DFT results

molybdenite (molybdenum(IV) sulfide) (P63/mmc), Cl_S-Se_S, 2H, expt. lattice, +1 charge state
functional: r2SCAN
remark: such values missed their lab check, which had only other elements
initial-state Mo 3d BE shift vs. the perfect crystal (avg. of 3 atoms, 1.9 Å from defect center): 0.58 eV
initial-state S 2p BE shift vs. the perfect crystal (avg. of 6 atoms, 3.5 Å from defect center): 0.46 eV
initial-state S 2p BE shift vs. the perfect crystal (avg. of 5 atoms, 3.6 Å from defect center): 0.42 eV